Calculated properties

- a shorted capacitor of wurtzite Al0.67Sc0.33N (0001) between Mo(110) electrodes, 8 cation planes thick, ordered alloy with zigzag chains of the rarer cation, bcc Mo strained to fit the film, abrupt single-domain model, with Ru in place of the metal of the electrode's first plane at its top interface, polarized away from the top interface: LDA on r²SCAN+rVV10 geometries (remark: not checked against measurements; an electrode reconstructed) through-thickness electric field in the film (positive along P, negative against it) -1.2 MV/cm